Calculated properties

thermal ALD of Ir on Ir(211) using CpIr(C2H4)2 and O2, doses: 10 Pa for 2 s then 100 Pa for 10 s, with 5 s purges by a mean-field microkinetic model on optB88-vdW//rev-vdW-DF2 (worse than guessing on published processes) (remark: this model missed its lab check; every site acts as a step edge in the model; the precursor already loosens a ligand as it lands; the model has no sink for the precursor's carbon, so any that stays limits growth; no sign that the precursor is stable; near this end, the outcome rests on a by-product's vapour pressure, which is very unsure) -> ALD window upper limit (scan range 50–400 °C) 400 °C
a Si dangling bond (backed by three Si) near the interface of HfO2 on Si(001), 0.6 Å into the Si from interface 1, the upper (001) face of Si against HfO2, total charge 0, reaction: Si-H → bare Si + H in a nearby bond by r²SCAN + harmonic transition-state theory (remark: one path at one site in one model; the products have a lower arrangement; only H's modes are counted; no tunnelling; the same calculation in HSE06 missed its lab check) -> KIE (kH/kD) of the reverse reaction at 125 °C 1.8, KIE (kH/kD) of the reverse reaction at 400 °C 1.6
Cl on O's site in amorphous In-Ga-Zn oxide (In:Ga:Zn = 1:1:2) by HSE06 (relaxed in HSE06) (remark: a learned potential made the glass; not checked against measurements; some of its traps are shallow in r2SCAN, and may ionise in a larger cell) -> σ of ε(+1/-1) over sites 0.44 eV
dissociation of an isolated GeFBr2 molecule into GeFBr and Br⁻ upon capture of a free electron by r²SCAN-D4//ωB97X-D3(BJ) (remark: not checked against measurements) -> thermodynamic threshold energy at 0 K -1.76 eV
reaction Si2* → 2 Si* on Ni-terminated δ-Ni2Si(100) (axes b < a < c) by harmonic transition-state theory on r²SCAN+rVV10//rev-vdW-DF2 (remark: the same calculation in rev-vdW-DF2 missed its lab check on barriers; the surface itself rearranges; the saddle has no imaginary mode on a rigid slab) -> log10 of the site-normalized backward rate constant in s⁻¹ at unit coverages, 300 °C 12.3
a proton bound to N at the 180° domain wall on (21-30) in wurtzite AlN, an IDB* with a kink every 2½ cells, whose step moves those kinks, charge +1, one defect per 82 Å² of wall by r²SCAN on r²SCAN+rVV10 geometries (remark: not checked against measurements; the defect partly reverses its neighbours; uncorrected for its images' field, which can attract the wall) -> defect–domain-wall binding energy (positive = attractive) 0.523 eV, magnitude of ΔE between the domains on either side of the wall 0.000 eV
non-crystalline Ga2O3, Ga atom (with a share of the trapped electrons; neighbours O at 1.91, 2.03, 2.05 and 2.11 Å; nearest metal Ga at 2.41 Å; 4.09 Å from the defect) at interstitial H (charge -1; as a hydroxyl; nearest metals Ga at 2.5 Å, Ga at 2.6 Å, Ga at 2.6 Å, Ga at 2.7 Å and Ga at 3.0 Å) by DFT-r2SCAN (remark: a learned potential made the glass; metals trap two of the electrons, and in HSE06 such forms are almost never as stable as charge +1) -> defect-induced increase in the s-electron population of the atom's sphere 0.12
a bilayer of MoSSe (Se-Mo-S from the bottom) on MoSSe (S-Mo-Se from the bottom) in AbA BcB stacking, sites lettered from the bottom, anions in capitals by rev-vdW-DF2 with spin-orbit coupling (remark: not checked against measurements) -> energy difference between the two topmost valence bands at K 48 meV, difference in mean electrostatic potential at the atomic sites (upper layer minus lower) -37.1 mV
the gas-phase dissociative ionization e⁻ + WCl5(SMe2) → WCl4(SMe2)⁺ + Cl + 2 e⁻ by r²SCAN-D4//ωB97X-D3(BJ) (remark: not checked against measurements) -> thermodynamic threshold energy at 0 K 10.10 eV
CoCp2 adsorbed on bare monoclinic HfO2(-111), coverage 0.76 per nm², intact by r²SCAN+rVV10 (remark: not checked against measurements) -> energy of adsorption, negative when adsorption is favorable -1.12 eV
beta-N4Si3 (P6_3/m, #176), complex formed by the O interstitial and a C-on-N substitution, charge +1, on the N site with 3 Si at 1.73 Å, atom: O with 1 C at 1.24 Å and 1 Si at 1.62 Å, part of the defect by HSE06 ΔSCF on r²SCAN geometries (remark: such values missed their lab check) -> ΔEB(O 1s) relative to O_N (q = +1) -0.26 eV
low-density a-InGaZnO4 model with ρ = 4.75 g·cm⁻³, O atom (bonded to 2 Ga and 1 Zn at 1.82 to 2.01 Å) (the lower in coupling of 2 such), defect-free, quenched sample 2 by r²SCAN with semicore states (remark: such values missed their lab check; a learned potential made the glass) -> ¹⁷O quadrupole coupling C_Q (eQV_zz/h) 4.22 MHz
Ge (Fd-3m) with Tl on 1.56% of the Ge sites (6.8×10²⁰ cm⁻³), periodic array of neutral dopants, at the undoped r2SCAN lattice, no spin-orbit coupling, conduction band edge taken at L by HSE06 on r²SCAN geometries (remark: this method missed its lab check) -> increase in the optical gap ΔEg,opt (undoped host, equal hole density in jellium) 0.588 eV, optical effective mass for the same hole doping modelled by a uniform neutralising background instead of dopants 0.289 m_0, unscreened intraband plasma energy ħω_p of the undoped host cell charged with an equal number of holes in jellium 1.80 eV
α-cristobalite SiO2(101) with 4.9 single Si-OH groups per nm², etch step (*NH)3SiF + HCl(g) → (*NH)2SiClF + *NH2 (HCl breaking the Si-N back bond; NH in place of three of the site's O neighbours), 1.63 nm² cell by ωB97M-V//r²SCAN+rVV10 (remark: r2SCAN+rVV10 missed its lab check on barriers; a higher saddle may lie on the way; the saddle covers only a later part of the step) -> activation barrier relative to the adsorbed state 0.73 eV, energy of the transition state relative to the isolated reactants 0.28 eV, overall activation energy, taken as the largest climb from any state to a later one 0.73 eV
α-Al2O3, complex formed by the H interstitial and a F-on-O substitution, charge -1, spin 1/2, about C1 symmetry, nucleus: Al with 1 H at 1.58 Å and 5 O at 1.88 to 2.15 Å, 3.6 Å from the atom with the most spin by DD-PBE0 on HSE06 geometries (remark: this charge is never the stable one; the isotropic part lacks core polarization) -> isotropic ²⁷Al HFCC 287 MHz, axial hyperfine coupling constant b of ²⁷Al with A∥ = a + 2b 9.66 MHz
gas-phase addition pathway from WO2Cl2 + CH3OH to WO(CH3O)(OH)Cl2 by transition-state theory with Eckart tunneling on PW6B95-D3(BJ)//ωB97X-D3(BJ) (remark: not checked against measurements; may be far slower at low pressure) -> decadic logarithm of the reaction rate constant in cm³ per molecule per second at 100 °C in the high-pressure limit -19.4, decadic logarithm of the reaction rate constant in cm³ per molecule per second at 200 °C in the high-pressure limit -18.5, decadic logarithm of the reaction rate constant in cm³ per molecule per second at 300 °C in the high-pressure limit -17.8, decadic logarithm of the reaction rate constant in cm³ per molecule per second at 400 °C in the high-pressure limit -17.3